First-principles data

Within r2SCAN+rVV10, HfNbMn2 (space group P4/mmm) is found to have a DOS within ~0.4 eV of E_F of 0.724 states/eV per atom, a spin polarisation near the Fermi level of -51.63 % and a highest spin magnetic moment among all atomic sites of 0.603 μ_B.
Within DFT (r2SCAN), YAgSe2 (space group P2/m) is found to have a harmonic average of the effective mass of holes over crystal directions of 0.688 m₀, a polycrystalline shear modulus in the Voigt-Reuss-Hill approximation of 17.76 GPa, a Young's modulus (Voigt–Reuss–Hill average) of 47.63 GPa, a Hill-averaged Poisson ratio of 0.341, a polycrystalline longitudinal elastic wave velocity v_l of 3.627 km/s and a transverse wave speed c_T in a polycrystalline solid of 1.782 km/s.
Within MACE-MPA-0 (machine-learned potential), trigonal Fe3Co2PtNi6 (space group P3m1) is found to have a bulk modulus of 181 GPa.
W incorporated on the vanadium sublattice in tetragonal Ti3VC2N2 (space group P4/mmm) (1 in every 4 substituted) was studied in hybrid DFT (HSE06), where its DOS within ~0.4 eV of E_F equals 0.329 states/eV per atom.